amorphous phase of In-Ga-Zn-O with 2:1:1 cation stoichiometry, O atom (bonded to 3 In and 1 Ga; 3.80 Å from the defect) at an O vacancy holding one H (charge +1; as H on metal; the missing O was bonded to 3 In and 1 Zn; nearest metals In at 1.9 Å, In at 2.2 Å, In at 2.3 Å, Ga at 3.5 Å and Zn at 3.5 Å) / r²SCAN (remark: not checked against measurements; a learned potential made the glass; includes a lasting rearrangement of the glass; without the cell's charged background, about 0.2 eV higher per unit of positive charge; with the core hole its sign may differ) / O 1s BE shift (initial state only) vs. mean O BE of the defect-free film: -0.21 eV / initial-state O 1s core-level binding energy shift relative to the same atom in the defect-free structure: 0.00 eV